Pb6S5Te(110) surface (P2/m), film 11.0 angstroms in thickness | PBEsol | ionization energy 4.89 eV
SbSeCl (P3m1), 2D form, thickness of 3 layers | rVV10 (remark: doubtful) | ionization energy 4.63 eV
TlCaI3 (P2_1/m), 2D form, thickness of 3 layers | HSE06 | ionization energy 6.38 eV
thallium manganese chloride (TlMnCl3) (Pnma), (001) slab, film 7.2 angstroms in thickness | HSE12s | ionization energy 7.15 eV
ordered Mg0.5Hg0.5S(010) surface (Cm), film 8.2 angstroms in thickness | r2SCAN | ionization energy 6.35 eV
Bi2Se2Te (R3m), 2D form, thickness of 3 layers | r2SCAN+rVV10 (remark: doubtful) | ionization energy 4.73 eV
Li2RbF3(100) surface (I4/mmm), film 5.8 angstroms in thickness | r2SCAN+D3(BJ)-ATM | ionization energy 7.10 eV
Mg2ZnS2Se (Cmc21), (100) surface, 17.9 Å film | HISS | ionization energy 6.96 eV